* SiO2 on the {0001} faces of 4H-SiC (structural model 4), C atom (bonded to 1 C at 1.52 Å and 3 Si at 1.95 to 2.01 Å; 1.5 Å from the defect's centre; 1.3 Å into the 4H-SiC from the interface at the Si face (0001) of 4H-SiC) at a C dangling bond (backed by three C, a C on a Si site of the top layer) (charge +1; 1.2 Å into the 4H-SiC from the interface at the Si face (0001) of 4H-SiC) in a stack: HSE (remark: one small model of the interface) IAO atomic charge of carbon in the electronic ground state -0.75 e